First-principles data

We ran DFT-r2SCAN on a Ga atom (bonded to 4 O; 3.75 Å from the defect) at interstitial H (charge -1; as H on metal; nearest metals Zn at 1.6 Å, Ga at 1.9 Å, Zn at 2.7 Å, Zn at 3.0 Å and Zn at 3.6 Å) in am-InGaZnO4 (remark: not checked against measurements; a learned potential made the glass; usually not the lowest form at this charge; without the cell's charged background, about 0.2 eV higher per unit of positive charge; with the core hole its sign may differ) and found that its initial-state contribution to the Ga 1s binding energy shift from the average over Ga atoms in the defect-free film is -0.22 eV and its initial-state chemical shift of the Ga 1s XPS binding energy from the same atom's defect-free value is -0.37 eV. We ran DFT-r2SCAN on a Ga atom (bonded to 4 O; 3.36 Å from the defect) at an O vacancy holding two H (charge 0; as two H on metals; the missing O was bonded to 2 In, 1 Ga and 1 Zn; nearest metals In at 1.6 Å, Ga at 1.8 Å, Zn at 2.7 Å, In at 3.3 Å and Ga at 3.8 Å) in a-InGaZnO (In:Ga:Zn = 1:3:2) (remark: not checked against measurements; a learned potential made the glass; the structure isn't a minimum in HSE06; includes a lasting rearrangement of the glass; with the core hole its sign may differ) and found that its initial-state contribution to the Ga 1s binding energy shift from the average over Ga atoms in the defect-free film is 0.19 eV and its initial-state chemical shift of the Ga 1s XPS binding energy from the same atom's defect-free value is 0.27 eV. We ran DFT-r2SCAN on a Ga atom (bonded to 5 O; 3.54 Å from the defect) at interstitial H (charge +1; as a hydroxyl; nearest metals Ga at 2.5 Å, Ga at 2.6 Å, Ga at 2.9 Å, Ga at 3.0 Å and Ga at 3.3 Å) in am-Ga2O3 (remark: not checked against measurements; a learned potential made the glass; without the cell's charged background, about 0.2 eV higher per unit of positive charge; with the core hole its sign may differ) and found that its initial-state contribution to the Ga 1s binding energy shift from the average over Ga atoms in the defect-free film is -0.14 eV and its initial-state chemical shift of the Ga 1s XPS binding energy from the same atom's defect-free value is 0.17 eV. We ran DFT-r2SCAN on a Ga atom (bonded to 4 O; 3.40 Å from the defect) at interstitial H (charge +1; as a hydroxyl; nearest metals In at 2.7 Å, In at 2.8 Å, In at 2.9 Å, In at 2.9 Å and In at 3.0 Å) in a-InGaZnO (In:Ga:Zn = 2:3:1) (remark: not checked against measurements; a learned potential made the glass; without the cell's charged background, about 0.2 eV higher per unit of positive charge; with the core hole its sign may differ) and found that its initial-state contribution to the Ga 1s binding energy shift from the average over Ga atoms in the defect-free film is -0.05 eV and its initial-state chemical shift of the Ga 1s XPS binding energy from the same atom's defect-free value is 0.12 eV. We ran DFT-r2SCAN on a Ga atom (bonded to 4 O; 3.72 Å from the defect) (the lower in shift of 2 such) at an O vacancy (charge 0; the missing O was bonded to 3 In and 1 Ga; nearest metals In at 1.3 Å, Ga at 2.0 Å, In at 2.4 Å, In at 2.5 Å and Zn at 3.1 Å) in amorphous In-Ga-Zn oxide (In:Ga:Zn = 1:2:1) (remark: not checked against measurements; a learned potential made the glass; with the core hole its sign may differ) and found that its initial-state contribution to the Ga 1s binding energy shift from the average over Ga atoms in the defect-free film is 0.08 eV and its initial-state chemical shift of the Ga 1s XPS binding energy from the same atom's defect-free value is 0.10 eV. We ran DFT-r2SCAN on a Ga atom (bonded to 4 O; 3.89 Å from the defect) at interstitial H (charge +1; as a hydroxyl; nearest metals Ga at 2.3 Å, Ga at 2.4 Å, Ga at 2.5 Å, Ga at 2.8 Å and Ga at 3.4 Å) in In-Ga-O in the amorphous phase (In:Ga at. ratio 1:5) (remark: not checked against measurements; a learned potential made the glass; includes a lasting rearrangement of the glass; without the cell's charged background, about 0.2 eV higher per unit of positive charge; with the core hole its sign may differ) and found that its initial-state contribution to the Ga 1s binding energy shift from the average over Ga atoms in the defect-free film is -0.28 eV and its initial-state chemical shift of the Ga 1s XPS binding energy from the same atom's defect-free value is -0.04 eV. When a Ga atom (bonded to 4 O; 3.94 Å from the defect) at interstitial H (charge -1; as H on metal; nearest metals Ga at 1.6 Å, Ga at 2.4 Å, In at 2.4 Å, Zn at 2.5 Å and Zn at 3.2 Å) in a-InGaZnO (In:Ga:Zn = 1:1:2) is calculated with DFT-r2SCAN (remark: not checked against measurements; a learned potential made the glass; usually not the lowest form at this charge; without the cell's charged background, about 0.2 eV higher per unit of positive charge; with the core hole its sign may differ), the initial-state contribution to the Ga 1s binding energy shift from the average over Ga atoms in the defect-free film is 0.17 eV and the initial-state chemical shift of the Ga 1s XPS binding energy from the same atom's defect-free value is 0.06 eV.